Task: estimate the r2SCAN result for the intermetallic Li₂Ag₆Al (201) surface [#136].
Answer: surface formation energy 0.97 J/m²

Q: What does r²SCAN+rVV10 give for intermetallic YbNiSn [#62]?
A: The bulk modulus B_0 is 87 GPa.

Q: What does r2SCAN give for the (001) surface of ScSbS3 [Pnma] (remark: on (001), next to S and Sb)?
A: The r2SCAN H₂(g) dissociative chemisorption barrier is 1.906 eV, the energy of the H₂ dissociation transition state with the r2SCAN functional is 1.91 eV and the E_ads(dissociated H₂, adjacent fragments, r2SCAN) is 1.26 eV.

Task: estimate the r2SCAN result for the (110) surface of monoclinic Cu2SiS3 [Cc].
Answer: surface formation energy 0.42 J/m²

Q: What does G0W0 from r²SCAN, before the exciton give for Ba3Si6O9N4 [P3]?
A: The one-shot GW bandgap before subtracting the exciton binding energy is 7.10 eV.

Q: What does r2SCAN give for the bismuth magnesium oxide BiMg₂O₄ [#227]?
A: The V/N is 12.3 Å^3/atom.

Q: What does r2SCAN give for Mn2ZnN [Cmcm]?
A: The calculated density is 6.65 g/cm^3, the energy relative to the most stable decomposition products is 19 meV per atom and the total DOS at the Fermi energy is 0.22 per eV per atom.

Q: What does r2SCAN give for the sodium gadolinium chloride NaGdCl₄ [#2]?
A: The enthalpy of formation is -2.44 eV/atom.

Q: What does HSEsol give for Al₄In₄Cu₈BiTe₁₅ [#1]?
A: The largest atomic magnetic moment is 0.05 Bohr magnetons and the magnetization is 0.00 T.

Q: What does r2SCAN give for Ga₂CuAsSe₂ [#119]?
A: The bulk modulus B_0 is 70 GPa.

Q: What does HSE06 give for CsZnP [P4/nmm]?
A: The theoretical band-gap energy is 0.83 eV.

Q: What does r²SCAN+U give for double perovskite CoCa₂TeO₆?
A: The modulus of elasticity in shear is 67 GPa and the tensile modulus is 176 GPa.